* Re3S4Se2 (No. 156): rev-vdW-DF2 E_f -0.28 eV per atom
* TiHfSiGe (No. 11), (001) plane strained biaxially by +2.4%, remaining dimensions unchanged: r2SCAN meta-GGA nearest-neighbor distance averaged over all atoms 2.616 Å, shortest Si–neighbor distance in the first coordination shell 2.452 Å, maximum first-shell bond length around silicon 2.871 Å
* MnK2GeF6 (No. 148), (0001)-plane biaxial strain: +2%: mBJ net spin moment 0.50 μB/atom
* OsNa2Cl6 (No. 148), (0001)-plane biaxial strain: -1%: PBEsol+SOC net spin moment 0.16 μB/atom
* In6BAs7 (R3m): DFT (PBEsol) average volume per atom 26.2 Å^3/atom
* Au7Cu2In2 (Immm), +3% biaxial strain in the (001) plane: r2SCAN meta-GGA (remark: doubtful) elastic strain energy 10.56 meV per atom
* Ca3SeTe2 (P-3m1): r2SCAN meta-GGA calculated band gap Eg 1.93 eV
* Sc4SSe5 (No. 12): DFT (PBEsol) average volume per atom 22.8 Å^3/atom
* Nb2ScLuSi2 (No. 46): r2SCAN+SOC (remark: doubtful: it includes the strain energy of another functional's geometry) E − E(P4mm ordering) -3.091 meV per atom
* BiOF (No. 166): HSE06 hybrid DFT calculated minimum direct band gap 4.517 eV; vs experiment: BiOF (P4/nmm): band gap = 3.4 eV
* Zn2CaO3 (No. 71): DFT (PBEsol) electron effective mass m* 0.28 m_e
* Mn2TaP2 (No. 139), fixed ZrMn2P2 cell: DFT (PBEsol) D(E) averaged from about 0.2 eV below to about 0.2 eV above EF 0.982 states/eV per atom